formula & space group & theory & result \\
\hline
Zr2Ti2SbAs & I4mm, No. 107 & r²SCAN & C11 188 GPa; C12 112 GPa; C13 89.9 GPa; C33 234 GPa; C44 55.9 GPa; C66 120 GPa \\
VPdAu & C2/c & r²SCAN & unsigned on-site spin magnetic moment (V, w/ SOC) 2.04 Bohr magnetons \\